r²SCAN+rVV10 gives InSn₂As(2 1 3) (No. 122) a surface formation energy of 0.67 J m⁻².
r²SCAN predicts that the (011) surface of Na4Bi2O5 (P-1) has a surface formation energy of 0.41 J m⁻².
r²SCAN gives Cs₂₄Pr₇ScO₂₄(1 1 0) (No. 8) (remark: perhaps lowered by a distortion) a surface formation energy of 0.22 J m⁻².
r²SCAN gives Ca₁₆TiGe₁₅N₃₂(1 1 0) (No. 82) a surface formation energy of 1.45 J m⁻².
r²SCAN gives Ta₁₈AgGe₁₁(2 0 -1) (No. 5) a surface formation energy of 1.81 J m⁻².
r²SCAN gives Na₄BaGe₂Si₁₀B₂O₃₀(1 0 0) (No. 2) a surface formation energy of 1.11 J m⁻².
r²SCAN gives BaPd₃In₂(30-31) (No. 191) a surface formation energy of 0.96 J m⁻².
r²SCAN gives U₂Ru₂Sn(3 1 0) (No. 127) a surface formation energy of 1.34 J m⁻².
GGA-PBEsol predicts that Hf₃Ti₂Ge₃(11-22) (No. 193) has a surface formation energy of 2.16 J m⁻².
r²SCAN+rVV10 gives KCdCl₃(1 1 2) (No. 62) a surface formation energy of 0.35 J m⁻².
r²SCAN predicts that Cd₂SiTe₄(1 1 2) (No. 82) has a surface formation energy of 0.38 J m⁻².
r²SCAN gives the (10-10) surface of Zr3Pd4 (R-3) a surface formation energy of 1.64 J m⁻².
r²SCAN gives ThRhSi₃(1 0 1) (No. 107) a surface formation energy of 1.58 J m⁻².
r²SCAN+rVV10 predicts that Sb(N₃)₃(1 1 0) (No. 2) has a surface formation energy of 0.22 J m⁻².
r²SCAN gives the (111) surface of Ti2Si3 (Pmmn) a surface formation energy of 1.66 J m⁻².
r²SCAN gives L21 Ir₂MnGa(2 1 1) a surface formation energy of 2.24 J m⁻².